Computed values

bond-breaking attack by aqueous HF, with H$_3$O⁺ present, on the Y–O bond of the Y-silicate model cluster Y(OH)$_2$(H$_2$O)–OSi(OH)$_3$, via initial addition of the incoming ligand to the metal, 1 M etchant as a preformed complex, 3 added explicit waters / PBE0-D3(BJ)/SMD//B3LYP-D4 (remark: this method missed its lab check; includes the metal's uptake of water; the metal may hold too few waters; forms with a further bridge, which can be much lower, were left out) / Gibbs energy of the reactant complex relative to the separated reactants (25 °C) -127.7 kJ/mol / Gibbs energy of the first transition state relative to the separated reactants (Y-F forms, 25 °C) -113.3 kJ/mol / Gibbs energy of the first intermediate relative to the separated reactants (with the bond whole and a new group other than water on the metal, 25 °C) -156.1 kJ/mol / Gibbs energy of the second intermediate relative to the separated reactants (with the bond whole and a new group other than water on the metal, 25 °C) -118.4 kJ/mol / Gibbs energy of the product complex relative to the separated reactants (25 °C) -123.5 kJ/mol
clean cobalt (0001) surface, reaction [C5H14NSi]* + Hf(NMe2)4 → NMe2* + [C5H14NSi]Hf(NMe2)3* (Hf(NMe2)4 = tetrakis(dimethylamido)hafnium) at a full inhibitor layer of (dimethylamino)trimethylsilane (bound by SiMe3(NMe2) → SiC5H14N* + ½ H2; 2.0 per nm²), 1.47 nm² surface unit cell, gas-phase pressure of 10 Pa / transition-state theory on r²SCAN+rVV10 (remark: not checked against measurements; a structure isn't fully relaxed; from a constrained structure, not a true saddle; with estimated vibrations) / log10 of the prefactor of the reaction from the adsorbed state in s⁻¹ (250 °C) 9.9 / log10 of the rate constant of the reaction from the adsorbed state in s⁻¹ (250 °C) -12.8
HF-assisted reaction of H2O with Si(SiH$_3$)$_3$-H (Si cluster model) that breaks the Si–H bond in aqueous solution, 3 added explicit waters, c(etchant) = 1 mol/L, along the associative path / ωB97M-V/SMD//B3LYP-D4 (remark: this method missed its lab check; the change with temperature is unreliable) / Gibbs energy barrier at 80 °C (largest rise from the reactants or any minimum reached first) 151.7 kJ/mol / log10 of the Eyring rate per bond in s⁻¹ (80 °C, 1 mol/L of etchant) -9.6
the gas-phase dissociative ionization e⁻ + IrCl(PF3)2 → Ir(PF3)2⁺ + Cl + 2 e⁻ / r²SCAN-D4//ωB97X-D3(BJ) (remark: not checked against measurements) / thermochemical threshold energy at 0 K 12.13 eV
H_i near the a-Al$_2$O$_3$/a-InGaZn$_4$O$_7$ interface, on the a-InGaZn$_4$O$_7$ side, 3.9 Å from interface 2, bonds: 1 O at charge +1, 1 In and 1 Zn at charge -1 / HISS (remark: one site in one model; a metastable level in HSE06; its depth differs with its charge; the same calculation in HSE06 missed its lab check) / transition level above valence band of amorphous InGaZn4O7 (0/-1) 1.56 eV
a free-standing (010) film of 2 cation layers cut from non-polar orthorhombic (Pbcn) ZrO2, indexed on a 5.0 × 5.6 × 5.2 Å cell, bare / one-shot HSE06 on r²SCAN+rVV10 orbitals and geometries (remark: not checked against measurements; the Pbcn crystal isn't quite a minimum; the film left that phase as it relaxed, and what it became depends on the search) / excess energy per surface area (mean of both faces, relative to the crystal) 1.134 J/m² / energy relative to the bulk monoclinic (P21/c) phase 1030.6 meV per cation
H_i near the a-HfO$_2$/1L-WSe$_2$ interface, 0.3 Å into the monolayer WSe2 from interface 1, bonded to 1 O at charge +1, bonded to 1 Hf at charge -1 / r²SCAN+rVV10 (remark: one site in one model; its depth differs with its charge; the same calculation in HSE06 missed its lab check) / effective correlation energy U (charge 0) -2.39 eV
Al3Sc [Pm-3m], Cu on Sc's site at the superlattice intrinsic stacking fault on (111), with a shift of 1/3[-1-12] / r²SCAN / Bader charge of Cu (on the site nearest the fault plane) -1.07 e / distance from Cu to its nearest atom (on the site nearest the fault plane) 2.498 Å / Bader charge of Cu (far from the fault) -1.03 e / distance from Cu to its nearest atom (far from the fault) 2.521 Å / relaxation volume (far from the fault) -4.4 Å³
ZnO (P63mc) with F on 2.08% of the O sites (8.8×10²⁰ cm⁻³), periodic array of neutral dopants, at the undoped r2SCAN lattice, site symmetry 3m / r²SCAN (remark: not checked against measurements) / mean nearest-neighbor distance of F 2.162 Å / shortest nearest-neighbor distance of F 2.156 Å / longest nearest-neighbor distance of F 2.180 Å / displacement of F from the lattice site 0.02 Å / mean nearest-neighbor distance of the replaced atom in the undoped host 1.973 Å
cleavage of chain-like *C6 into 2 *CCC on the (321) facet of Mo, chain-C6: a chain of bare carbon atoms / harmonic transition-state theory on RPBE//rev-vdW-DF2 / log10 of the forward rate constant in s⁻¹ (200 °C) 3.5 / log10 of the forward rate constant in s⁻¹ (300 °C) 5.3 / log10 of the forward rate constant in s⁻¹ (400 °C) 6.5 / log10 of the backward rate constant in s⁻¹ (300 °C, per site at unit coverages) 1.7
bare Ru(0001), reaction C5H5* + H* → CpH (ligand's removal by adsorbed hydrogen; following CpH → C5H5* + H*), 1.01 nm² cell / transition-state theory on rev-vdW-DF2//r²SCAN+rVV10 (remark: not checked against measurements; the products lie above the transition state) / log10 of the rate constant of crossing the barrier in s⁻¹ (100 °C) 2.0 / log10 of the rate constant of crossing the barrier in s⁻¹ (200 °C) 4.4 / log10 of the rate constant of crossing the barrier in s⁻¹ (300 °C) 5.9 / log10 of the rate constant of crossing the barrier in s⁻¹ (400 °C) 7.0
a-SiO$_2$ (4.1 OH/nm²), (1-ethyl-1,4-cyclohexadiene)(ethylbenzene)ruthenium adsorbed on a full inhibitor layer of butylphosphonic acid (bound by BuPO3H2 + OH* → PC4H10O3* + H2O; 3.4 per nm²), 1.45 nm² supercell / r²SCAN+rVV10 (remark: not checked against measurements; one patch of a glass that a learned potential made; the slab has a lower form) / molecular adsorption energy (negative if bound) -0.95 eV
isolated neutral Al–Sb atom pair, lowest state found, referenced to the free atoms / scalar-relativistic MP2 (remark: not checked against measurements) / interaction energy (2 Å apart) 0.005 eV / interaction energy (2.2 Å apart) -1.018 eV / interaction energy (2.4 Å apart) -1.505 eV
gas-phase reaction Ru(EtCp)Me(CO)2 → Ru(EtCp)(CO)2 + Me / a collision-limit estimate on ωB97M(2)//PBE0-D3(BJ) (remark: not checked against measurements) / log10 of an upper bound on the high-pressure rate constant in s⁻¹ (200 °C) -8.4 / log10 of an upper bound on the high-pressure rate constant in s⁻¹ (300 °C) -3.7 / log10 of an upper bound on the high-pressure rate constant in s⁻¹ (400 °C) -0.4
nitrogen substituting for oxygen in amorphous indium gallium zinc oxide (In:Ga:Zn = 1:2:1), oxygen position formerly bound to gallium (1.86 Å) and indium (2.06, 2.16 Å), electron chemical potential at the CBM, atomic references ½N$_2$ and ½O$_2$ / HSE06 (relaxed in HSE06) (remark: a learned potential made the glass; not checked against measurements, and a related check on crystals missed; one site in one model; may include the glass's own relaxation) / formation energy (charge +1) 5.75 eV / formation energy (charge 0) 4.65 eV / formation energy (charge -1) 3.85 eV
bare Rh(111), As atom (bonded to 3 Rh of the surface) of reacted AsH3 (split into As (on Rh) and 3 × H (on Rh)), coverage 1.01 per nm² / r²SCAN ΔSCF on r²SCAN+rVV10 geometries (remark: its lab check passed, but had no case like this; its calibration, in a metal, may not carry over; other products may be lower) / core-level As 3d5/2 binding energy (from the Fermi level, calibrated to one measured line) 40.46 eV
gaseous AsI3, name: arsenic triiodide / r²SCAN-D4//ωB97X-D3(BJ) (remark: not checked against measurements; probably a little low, as the bonds to iodine come out too short) / vertical electron affinity 1.36 eV / anion vertical detachment energy 3.19 eV
MgAg$_2$In [#225], r2SCAN lattice parameters and atomic positions / r²SCAN with spin–orbit coupling + Boltzmann transport with a constant mean free path (remark: not checked against measurements; the lattice has imaginary phonons at 295 K in one or more functionals) / transverse orbital magnetoresistance Δρ/ρ (averaged over three axes, with field times mean free path at 100 T nm) 1.1 % / transverse orbital magnetoresistance Δρ/ρ (averaged over three axes, with field times mean free path at 1000 T nm) 26 % / longitudinal orbital magnetoresistance Δρ/ρ (averaged over three axes, with field times mean free path at 100 T nm) 0.54 % / longitudinal orbital magnetoresistance Δρ/ρ (averaged over three axes, with field times mean free path at 1000 T nm) 17 %
the sublimation 1/2 Zn2(C10H24N3O)2(Me)2(s) → ZnC11H27N3O(g) (C10H24N3O has SMILES CN(C)CC([O-])(CN(C)C)CN(C)C), molecular crystal, space group P21/c, 2 formula units per primitive cell / rev-vdW-DF2 (remark: this method missed its lab check on differences between like compounds; probably too high, as the crystal has no thermal expansion or disorder) / sublimation entropy at 298 K and 1 bar 255 J/(mol K)
amorphous Ga2O3, Ga atom (bonded to 4 O; 3.58 Å from the defect) at an O vacancy holding one H (charge +1; as H on metal; the missing O was bonded to 4 Ga; nearest metals Ga at 1.8 Å, Ga at 2.1 Å, Ga at 2.2 Å, Ga at 2.3 Å and Ga at 3.4 Å) / r²SCAN (remark: such values missed their lab check; a learned potential made the glass) / quadrupole coupling C_Q of ⁷¹Ga -19.5 MHz / field-gradient asymmetry η 0.53
pristine (001) facet of m-HfO$_2$, Cl atom (bonded to Mo, and to Hf of the surface) of intact adsorbed MoO2Cl2, coverage = 0.95/nm2 / r²SCAN ΔSCF on r²SCAN+rVV10 geometries (remark: its lab check passed, but had no case like this; the surface is metastable, as it has a lower form; partly dissociated, with a bond stretched by over 18%; at best metastable, as a reacted form is lower; a bond of the surface opens) / core-level Cl 2p3/2 binding energy (from the vacuum level of the adsorbate-free surface, calibrated to one measured line) 203.81 eV
the aqueous cleavage of the Si-Si bond of SiH2(OH)-Si(SiH3)3 (a cluster model of silicon) by F⁻, 3 further explicit waters, etchant at 1 mol/L, associative path / r²SCAN-D4/SMD//B3LYP-D4 (remark: this method missed its lab check; the change with temperature is unreliable; B3LYP-D4 and ωB97M-V disagree, so the saddle may be misplaced) / log10 of the Eyring rate per bond in s⁻¹ (80 °C, 1 mol/L of etchant) 4.8
Si(100)-(2×1), with one H on each dimer atom, B atom (in B2H5; bonded to 3 H and B, and to Si of the surface) of the adsorbed product of the step Si-H* + B2H6 → Si-B2H5* + H2, coverage 0.85 per nm² / r²SCAN on r²SCAN+rVV10 geometries (remark: the product may have lower forms) / Bader charge of B (ground state) 0.76 e
CoSi$_2$(111) (bare, Si-Co-Si termination), Cl atom (bonded to Ti; Cl-Ti 2.24 Å) of intact adsorbed TiCl4, coverage = 0.91/nm2 / r²SCAN ΔSCF on r²SCAN+rVV10 geometries (remark: its lab check passed, but had no case like this; at best metastable, as a reacted form is lower) / core-level Cl 2p3/2 binding energy (from the Fermi level, calibrated to one measured line) 197.86 eV
amorphous Ga-Zn oxide (Ga:Zn = 1:2), Ga atom (bonded to 4 O; to 5 O without the defect; 2.09 Å from the defect) at an O vacancy (charge +2; the missing O was bonded to 1 Ga and 3 Zn; nearest metals Ga at 2.1 Å, Zn at 2.2 Å, Zn at 2.4 Å, Zn at 3.1 Å and Zn at 3.1 Å) / LAK on r²SCAN geometries (remark: such values missed their lab check; a learned potential made the glass) / quadrupole coupling C_Q of ⁷¹Ga 18.3 MHz
glassy InGaZnO$_4$, O atom (bonded to 1 Ga and 2 Zn; 3.19 Å from the defect) at interstitial H (charge +1; as a hydroxyl; nearest metals In at 2.6 Å, Ga at 2.7 Å, Zn at 2.7 Å, Zn at 2.8 Å and Ga at 3.0 Å) / HSE06 on r²SCAN geometries (remark: such values missed their lab check; a learned potential made the glass) / quadrupole coupling C_Q of ¹⁷O 4.03 MHz
gaseous PbF3, name: lead trifluoride / CCSD(T)//ωB97X-D3(BJ) (remark: not checked against measurements) / vertical ionization energy 11.60 eV / adiabatic ionization energy 10.75 eV / vertical electron affinity 4.62 eV / adiabatic electron affinity 5.15 eV / anion vertical detachment energy 5.59 eV
W (wolfram) [#229], freestanding [111]-oriented nanowire, 1.19 nm in diameter,, 19 atoms per unit cell, T = 300 K, transport along the wire axis / PBEsol on rescaled r²SCAN geometries (remark: not checked against measurements) / ballistic conductance (Fermi level shifted by -0.2 eV) 17.1 G₀ / ballistic conductance (Fermi level shifted by -0.1 eV) 16.8 G₀ / ballistic conductance (Fermi level shifted by +0.1 eV) 18.0 G₀ / ballistic conductance (Fermi level shifted by +0.2 eV) 15.3 G₀
nitrogen substituting for oxygen in amorphous indium gallium zinc oxide (In:Ga:Zn = 1:3:2), charge -1, as a nitride ion, with N bonded to Ga at 1.86 Å, Zn at 1.90 Å, Zn at 2.11 Å, In at 2.14 Å / r²SCAN (remark: a learned potential made the glass) / highest harmonic wavenumber of the defect's atoms, with the host held 688 cm-1 / Bader charge of that N -1.53 e
tetragonal (P42/nmc) HfO2 with La on 6.25% of the cation sites and Ta on 6.25% of the cation sites, stress-free, one quasi-random Hf28La2Ta2O64 cell / GGA-PBEsol (remark: not checked against measurements; the tetragonal cell is distorted, and is tetragonal only on average) / shortest edge of the pseudocubic cell 5.100 Å / middle edge of the pseudocubic cell 5.105 Å / longest edge of the pseudocubic cell 5.184 Å
sinoite (disilicon dinitride oxide), tin substituting for silicon, spin magnetic moments of 1 and 0 μB in charge states -1 and -2, respectively / HSE (remark: one charge is never the lowest (negative U)) / mass-weighted displacement ΔQ between the charge states (-1/-2) 5.39 amu^½ Å / largest displacement of an atom between the charge states (-1/-2) 0.86 Å
amorphous TiO2 with 4.1 OH per nm², tetrakis(dimethylamido)hafnium adsorbed on a full inhibitor layer of trimethoxy(propyl)silane (bound by Si(nPr)(OMe)3 + H* → SiC5H13O2* + CH4O; 2.0 per nm²), less one molecule per cell,, 1.46 nm² cell / transition-state theory on optB88-vdW//r²SCAN+rVV10 (remark: not checked against measurements; one patch of a glass that a learned potential made; with estimated vibrations) / Arrhenius activation energy of molecular desorption (250 °C) 1.15 eV / log10 of the rate constant of molecular desorption in s⁻¹ (150 °C) 5.4 / log10 of the rate constant of molecular desorption in s⁻¹ (250 °C) 8.0 / log10 of the rate constant of molecular desorption in s⁻¹ (350 °C) 9.8